{"compound": "β-gallium(III) oxide", "space_group": "#12", "system": "Ca_Ga–Vac_O, charge +1, on the Ga site with 4 O at 1.84 to 1.87 Å, the O site with 3 Ga at 1.84 to 1.94 Å and the Ga site with 6 O at 1.94 to 2.07 Å, atom: O with 2 Ga at 1.80 to 1.89 Å and 1 Ca at 2.17 Å, 2.2 Å from the defect", "method": "DFT-r2SCAN", "ground-state Bader charge of O [e]": -1.32, "change in O Bader charge relative to the perfect crystal [e]": -0.02}
{"compound": "α-cristobalite SiO2(101) with 4.9 OCH3 per nm²", "system": "O atom (in HO2; bonded to H and O; donating an H bond to O) of reacted O2 (turned into HO2 (with H from the slab, on C)), coverage 0.61 per nm²", "method": "r²SCAN on r²SCAN+rVV10 geometries", "remark": "other products may be lower; less sure, as electrons probably drifted into a level that the hole pulls down", "Bader atomic charge q(O) in the core-hole final state, hole charge counted [e]": -0.40, "adsorbate Bader electron gain in the core-hole state (overstates charge transfer)": 0.32}
{"compound": "hydroxylated monoclinic ZrO2(-111) surface (4.5 bridging OH/nm²)", "system": "O atom (bonded to C) of intact adsorbed CO, adsorbate coverage of 0.75 per nm²", "method": "r²SCAN on r²SCAN+rVV10 geometries", "remark": "less sure, as electrons probably drifted into a level that the hole pulls down", "Bader atomic charge q(O) in the core-hole final state, hole charge counted [e]": -0.65, "adsorbate Bader electron gain in the core-hole state (overstates charge transfer)": 0.51}
{"compound": "hydroxylated α-Al2O3(0001), with 15.3 bridging OH per nm²", "system": "surface O atom (bonded to 2 Al, and to Mg of the adsorbate; level with the adsorbate-free surface's top heavy atom; one of 2 alike) beside the adsorbed product of the step O-H* + O-Mg(C5H5)* → (O)2Mg* + CpH (earlier: MgCp2 binds at O-H and loses Cp as CpH), coverage 0.73 per nm²", "method": "r²SCAN on r²SCAN+rVV10 geometries", "remark": "the product may have lower forms", "ground-state Bader charge of O [e]": -1.63, "Bader atomic charge q(O) in the core-hole final state, hole charge counted [e]": -0.90, "peak-to-peak variation of the initial-state oxygen 1s shift among like atoms [eV]": 0.16}